Compound & Space group & Case & Method & Remark & Result & experimental value \\
\hline
Co2GaAl & Fm-3m & - & r²SCAN & - & volume 11.3 Å³ per atom & - \\
α-O & C2/m & - & MN15-L & - & largest spin moment on one atom 0.836 μB & - \\
trigonal palladium ditelluride & #164 & -2.25% [0001] uniaxial strain & PBEsol+DMFT & - & calculated band gap 0.00 eV & unstrained PdTe2 (C6, P-3m1): band gap 0 eV (a metal, no gap) \\
orthorhombic CuRuTa$_{2}$ & #65 & - & GGA-PBEsol & - & lowest optical phonon at the zone centre (negative if imaginary) 89.26 cm⁻¹ & - \\
monoclinic Cd$_{3}$HgS$_{3}$Te & #8 & - & PET-MAD-S 1.6 (machine-learned potential) & - & shear modulus (Hill average) 14.16 GPa; Young's modulus (Hill average) 38.86 GPa; highest zone-centre vibration of the computed cell 278.2 cm⁻¹; Poisson's ratio (Hill average) 0.372; longitudinal speed of sound in a polycrystal 3.494 km/s; transverse speed of sound in a polycrystal 1.576 km/s & - \\
tetragonal dipotassium tellurate & #139 & - & LDA & - & calculated smallest direct gap 2.088 eV & - \\
monoclinic BeCdGeO$_{2}$S$_{2}$ & #5 & - & GGA-PBEsol & - & mean electron effective mass 0.24 electron masses & - \\
MgCu$_2$SiTe$_4$ & I$\bar{4}$2m & - & optB88-vdW & - & shear modulus (Hill average) 19.12 GPa; Young's modulus (Hill average) 51.11 GPa; elastic constant C11 70.27 GPa; elastic constant C12 46.98 GPa; elastic constant C13 43.45 GPa & - \\
Al5P2AsN2 & I-4m2 & at 6 GPa & HSE & - & calculated band gap 1.79 eV & - \\
hexagonal Co$_{3}$Mo$_{2}$Pt & #187 & - & MACE-MPA-0 (machine-learned potential) & - & lowest optical phonon at the zone centre (negative if imaginary) 48.69 cm⁻¹ & - \\
rhombohedral ClF$_{6}$K & #148 & uniaxial ε_[11$\bar{2}$0] = +2.25%, ε$_{⊥}$ = 0 & HSE06+BSE & - & binding energy of the lowest direct exciton 2.837 eV; energy of the lowest bright exciton 2.467 eV & - \\
Zr3C2Si & P63/mmc & - & PET-MAD-S 1.6 (machine-learned potential) & - & formation energy -0.95 eV per atom & - \\
rhombohedral CdSb$_{4}$SeTl$_{4}$ & #160 & - & HSE & - & volume 35.6 Å³ per atom & - \\
tetragonal ordered Si$_{0.125}$Ge$_{0.875}$ & #115 & P = 4 GPa & GGA-PBEsol & - & lowest optical phonon at the zone centre (negative if imaginary) 59.29 cm⁻¹ & - \\
monoclinic CdCu$_{2}$GeSe$_{3}$Te & #8 & +1% [010] uniaxial strain & vdW-DF3-opt2 & - & energy relative to the unstrained cell 0.352 meV/atom; uniaxial stress, positive in tension 0.543 GPa & - \\
orthorhombic AgAsO$_{4}$Sr & #63 & - & r²SCAN & - & lowest optical phonon at the zone centre (negative if imaginary) 32.25 cm⁻¹ & - \\
tetragonal GaScTa & #129 & - & SevenNet-l3i5 (machine-learned potential) & - & shear modulus (Hill average) 14.08 GPa; Young's modulus (Hill average) 39.70 GPa; elastic constant C11 81.18 GPa; elastic constant C12 75.50 GPa; elastic constant C13 47.87 GPa; elastic constant C33 171.2 GPa & - \\
rhombohedral Co$_{3}$GaSc$_{2}$ & #166 & +0.5% [1$\bar{1}$00] uniaxial strain & optB88-vdW & - & density of states within about 0.2 eV of the Fermi level 1.159 states/eV per atom & - \\
Sc3Zn2Ga & P-3m1 & - & r2SCAN+rVV10 & doubtful: it includes the strain energy of another functional's geometry & formation energy -0.53 eV per atom & - \\
monoclinic AlGa$_{3}$S$_{4}$Te$_{2}$ & #8 & - & MS1 & - & mean electron effective mass 0.45 electron masses & - \\
hexagonal dimanganese nitride & #194 & - & HISS & - & calculated band gap 0.00 eV & - \\
fluorite-type PtSn$_{2}$ & #225 & (110) plane strained biaxially by -2.4% & r²SCAN & - & density of states within about 0.2 eV of the Fermi level 0.314 states/eV per atom; mean Fermi velocity 8.942 10⁵ m/s; energy relative to the unstrained cell 9.330 meV/atom; mean in-plane stress, positive in tension -2.886 GPa & - \\
cubic Ba$_{2}$O$_{6}$SbSc & #225 & - & GGA-PBEsol & - & formation energy -2.78 eV per atom & - \\
tetragonal PtTi$_{2}$ & #139 & - & HSE & without LO-TO splitting & highest zone-center phonon frequency 346 cm⁻¹ & - \\